[LAK on r2SCAN geometries] InGaZnO4 (amorphous, quench rate = 3 K/ps), Ga atom (bonded to 4 O; 3.54 Å from the defect) at an O vacancy (charge 0; the missing O was bonded to 3 In; nearest metals In at 1.7 Å, In at 2.1 Å, In at 2.4 Å, Ga at 2.9 Å and Ga at 3.5 Å) (remark: such values missed their lab check; a learned potential made the glass; the sign means little, as η is near 1): NQCC C_Q for Ga-71 = 22.2 MHz